Calculated properties

Within r2SCAN, K2ZnGeO4 (Pca21) is found to have an average Bader volume per K atom of 18.6 Å^3, an average Bader volume per Zn atom of 11.0 Å^3, an average Bader volume per Ge atom of 8.0 Å^3 and an average Bader volume per O atom of 16.3 Å^3.
LiRuSn₄ (I4/mcm) was studied in r2SCAN, where its Im ε_inter at ħω = 3 eV equals 24 and its Im ε_inter at ħω = 5 eV equals 10.
Ir₂FeAl (P4/mmm) was studied in r2SCAN, where its Im ε_inter at ħω = 0.5 eV equals 27, its Im ε_inter at ħω = 0.75 eV equals 20, its Im ε_inter at ħω = 1 eV equals 30, its Im ε_inter at ħω = 1.25 eV equals 35, its Im ε_inter at ħω = 1.5 eV equals 28 and its Im ε_inter at ħω = 2 eV equals 30.
Pd6Si5 (P21/m) was studied in r2SCAN, where its Fermi-level DOS projected onto Pd 4d orbitals (per eV per Pd atom) equals 0.12 and its Fermi-level DOS projected onto Si 3p orbitals (per eV per Si atom) equals 0.20.
Within r2SCAN+rVV10 shifted to the HSE06 gap, K₂CdGeSe₄ (I4̄) is found to have a theoretical offset of the absorption onset above the band gap of 0.11 eV, an E_onset (direct absorption, α = 10/μm) of 3.27 eV, an α_direct at λ = 589 nm of 0.00 per μm and a maximum theoretical PV efficiency for a 0.5-micrometer-thick absorber (direct absorption only) of 9.9 %.
Within r2SCAN, Ru₂B₃ (P6₃/mmc) is found to have a mean Bader effective charge Q_B of Ru of 0.07 e and a mean Bader effective charge Q_B of B of -0.05 e.
NbRh5Ge (P4/mmm) was studied in r2SCAN, where its theoretical band-gap energy equals 0.0 eV.
MgZrO₃ (magnesium zirconate) (Pnma) was studied in r2SCAN, where its bulk modulus equals 175 GPa.